2H-AlN, oxygen–zirconium defect pair (O_N–Zr_Al), charge -1, spin 1/2, about Cs symmetry, nucleus: Zr with 1 O at 2.11 Å and 4 N at 2.11 to 2.80 Å, part of the defect and with the most spin
functional: HSE
Voronoi atomic spin population ρ: 0.507 electrons
s-projected spin magnetization within the atom's PAW sphere: 0.032 electrons
Np↑ − Np↓ in the atom's PAW sphere: 0.003 electrons
d-projected spin magnetization within the atom's PAW sphere: 0.309 electrons
f-electron spin density integrated over the atomic PAW sphere: 0.001 electrons

rock-salt MgO, rhenium substitutional on magnesium (Re_Mg), ground-state configuration in each charge state
functional: HSE
remark: the supercell may bias an open shell's anisotropy; not checked against measurements
change in defect formation energy at -1.5% volumetric strain under hydrostatic deformation, charge state +2, Fermi level at the VBM: 96 meV
change in defect formation energy at +1.5% volumetric strain under hydrostatic deformation, charge state +2, Fermi level at the VBM: -91 meV
change in defect formation energy at -2% biaxial strain in the (001) plane, most favorable orientation, charge state +2, Fermi level at the VBM: 282 meV
change in defect formation energy at +2% biaxial strain in the (001) plane, most favorable orientation, charge state +2, Fermi level at the VBM: -108 meV
strain-induced shift in formation energy for the lowest-energy defect orientation, uniaxial stress along [110], -1% strain, q = +2, EF = E_VBM: 106 meV
strain-induced shift in formation energy for the lowest-energy defect orientation, uniaxial stress along [110], +1% strain, q = +2, EF = E_VBM: 50 meV

monoclinic Ga2O3, germanium–zinc defect pair (Ge_Ga–Zn_Ga), ground-state configuration in each charge state
functional: r²SCAN
remark: the supercell may bias an open shell's anisotropy; not checked against measurements
strain derivative of the defect formation energy, dE_f/dε, for biaxial tension in the (001) plane, q = +1, EF at the VBM: -63 meV/%
dE_f/dε (uniaxial stress ∥ [100], tensile ε > 0, q = +1, EF = E_VBM): -31 meV/%

gaseous Fe(CO)4(NMe3), name: tetracarbonyl(trimethylamine)iron
functional: ωB97M-V//ωB97X-D3(BJ)
contribution of iron 3d atomic orbitals to the molecular orbital holding the excess electron in the dissociated anion: 51 %
contribution of carbon 2p atomic orbitals to the molecular orbital holding the excess electron in the dissociated anion: 26 %
contribution of oxygen 2p atomic orbitals to the molecular orbital holding the excess electron in the dissociated anion: 17 %
root-mean-square (RMS) radius of the attached electron's orbital in the fragmented anion: 1.6 angstrom